Crystal, Space group, Case, Functional, Remark, Result, experiment
β-SrCN2, No. 166, P = 6 GPa, LDA, -, me* 0.56 m_e, -
ZrSi2O6, No. 162, -, LDA, -, lowest zone-center optical phonon frequency (negative if imaginary) 208.6 cm^-1, -
CsKCd2As2 (cesium potassium cadmium arsenide), No. 12, -, PET-MAD-S 1.6 (machine-learned potential), -, Γ-point frequency of the computational cell's topmost phonon branch 192.1 cm^-1, -
AlGaSrTeSe3, No. 39, -, r2SCAN+D3(BJ)-ATM+SOC, -, me* 0.34 m_e, -
Fe-Ir compound Fe5Ir, No. 12, -, PBEsol, -, enthalpy of formation 0.00 eV per atom, -
BeZnTe2 (beryllium zinc telluride), No. 31, -, PET-MAD-S 1.6+D3(BJ) (machine-learned potential), without LO-TO splitting, highest Γ-point phonon frequency 475 cm^-1, -
Na2MgSnSe4 (sodium magnesium tin selenide), No. 82, -, rMGGAC, "doubtful: the run may have ended in a false, metastable or unconverged electronic or spin state", calculated min. direct gap 2.933 eV, -
Al2GaBP4, No. 160, "+2.4% (0001) biaxial strain, out-of-plane dimension fixed", HSE06, -, calculated electronic band gap 1.58 eV, -
LaZrAu2Ge2 (lanthanum zirconium gold germanide), No. 164, -, SevenNet-0 (machine-learned potential), -, lowest zone-center optical phonon frequency (negative if imaginary) 41.26 cm^-1, -
Pt-Cd-Cu compound Pt3Cd2Cu, No. 164, at the lattice parameters of Pt3Ag2Cu, HSE06, -, lowest zone-center optical phonon frequency (negative if imaginary) 33.79 cm^-1, -
Al3NP2, No. 156, P = 10 GPa, HSE06, -, volume 15.5 Å³ per atom, -
Sn2GeSi9, P3m1, -1.2% uniaxial strain along [0001], LDA, -, density of states N(E) averaged over approximately EF ± 0.4 eV 0.114 states/eV per atom, -
Sc-Pt-Ag compound ScPt2Ag, No. 139, at the lattice parameters of ScPt2Zn, PBEsol, -, electrical resistivity at 300 K 7.3 micro-ohm cm, -
Pb2GeSn, No. 156, "-2.4% (0001) biaxial strain, out-of-plane dimension fixed", r2SCAN, -, "density of states N(E) averaged over approximately EF ± 0.2 eV 0.138 states/eV per atom; strain-induced change in total energy 11.91 meV per atom; average in-plane normal stress (+ tensile, − compressive) -2.432 GPa", -
Zn2SSe, I-42d, -, PET-OMAD-S (machine-learned potential), -, enthalpy of formation -0.75 eV per atom, -
Ni3Si, Pm-3m, -, r2SCAN, -, cell parameter a 3.465 Å; density ρ 8.153 g/cm³; mean nearest-neighbor separation 2.450 Å; closest interatomic contact involving nickel 2.450 Å, "a = 3.506 Å (β1, AuCu3 type), density = 7.9 g/cm³ (cubic)"
RuPtP (ruthenium platinum phosphide), No. 216, -, SOGGA, -, calculated electronic band gap 0.00 eV, -
Ti2GaN (titanium gallium nitride), No. 166, -, PET-OMat-S (machine-learned potential), -, K0 141 GPa, Ti2GaN (MAX 211): bulk modulus = 189 GPa (anvil cell compression)
HP-Bi2O3, -, -1.6% (10-10) biaxial strain, PBEsol, -, lowest zone-center optical phonon frequency (negative if imaginary) 40.26 cm^-1; one-third of the trace of the high-frequency dielectric tensor 8.011; directionally averaged long-wavelength refractive index 2.830, "unstrained Bi2O3 (monoclinic, P21/c): refractive index = 2.45 (at 589 nm, only one index listed)"
CsSrIrH6 (cesium strontium iridium hydride), No. 216, -, HSE12, -, calculated electronic band gap 4.63 eV, -
Ag2CoSnS4, I-42m, -, PBEsol, not the ground state, magnetization M 0.36 μB/atom, -
Na2InRhCl6, R3, on the lattice of Na2LiRhCl6, DD-r2SCANH, -, calculated electronic band gap 4.22 eV, -
Nb3VSe10 (niobium vanadium selenide), No. 6, -, rVV10, -, enthalpy of formation -0.45 eV per atom, -
RuPd2NiGe2, P-4m2, -, vdW-DF3-opt1, -, volume 14.3 Å³ per atom, -
Mg-Hf-Zr compound Mg3Hf4Zr2, No. 2, -, HSE06, -, calculated electronic band gap 0.00 eV, -
GaCdAsSe, No. 160, -, LDA, doubtful: it includes the strain energy of another functional's geometry, enthalpy of formation -0.39 eV per atom, -
W-Cu-Al compound WCuAl2, No. 123, -, LDA, -, volume 13.5 Å³ per atom, -
GaInPAs, No. 25, -1.2% axial strain in the [001] direction, r2SCAN, -, volume 24.1 Å³ per atom, -
beta-PbF2, -, -, r2SCAN, -, VRH shear modulus G 24.90 GPa; Young's modulus E in the Hill approximation 67.54 GPa; elastic tensor component C11 114.2 GPa; elastic tensor component C12 60.45 GPa; elastic tensor component C44 23.65 GPa, "shear modulus = 22.97 GPa (fluorite, single crystal, 300 K, Hill average of single-crystal constants, ultrasonic pulse), Young's modulus = 60.6 GPa (β), C11 = 88.8 GPa (fluorite, single crystal), C12 = 47.2 GPa (cubic, single crystal, 300 K), C44 = 24.54 GPa (cubic, single crystal, 300 K)"
inverse perovskite InSc3N, -, -, WC, -, calculated electronic band gap 0.00 eV, -
Rh-Pd-Sn compound Rh2PdSn, No. 139, -, r2SCAN, -, (ρλ)_ab 8.568 10⁻¹⁶ Ω m²; ρ × λ parallel to the c axis 7.552 10⁻¹⁶ Ω m², -
MgAl2HfN4 (magnesium aluminum hafnium nitride), No. 10, -, PET-OMAD-S (machine-learned potential), -, K0 232 GPa, -